{"compound": "Ga2In2P3As", "space_group": "Cmm2", "method": "TASK", "calculated energy band gap [eV]": 1.71}
{"compound": "GaAl3P2As2", "space_group": "P3m1", "system": "(11-20) surface, 7.9 Å film", "method": "LDA", "calculated energy band gap [eV]": 1.72}
{"compound": "RuIrCo2Zn12", "space_group": "Fmm2", "method": "HSE06", "calculated energy band gap [eV]": 0.00}
{"compound": "ordered Cs0.2Rb0.8Br (100)", "space_group": "Immm", "system": "film thickness 9.8 Å", "method": "r2SCAN", "calculated energy band gap [eV]": 4.46}
{"compound": "Ni2Ga2Al", "system": "(11-20) film, about 8 Å thick (on the ordered crystal's own axes), with In for the outermost Al", "method": "HISS", "calculated energy band gap [eV]": 0.00}
{"compound": "HfWN (11-20)", "space_group": "P3m1", "system": "film thickness 6.2 Å", "method": "HSE06", "calculated energy band gap [eV]": 0.00}
{"compound": "Sc4ZrCu5 (110)", "space_group": "P4/mmm", "system": "film thickness 9.0 Å", "method": "HISS", "calculated energy band gap [eV]": 0.00}
{"compound": "ordered MoSe0.5Te1.5", "space_group": "P2/m", "method": "HSE12", "calculated energy band gap [eV]": 1.25}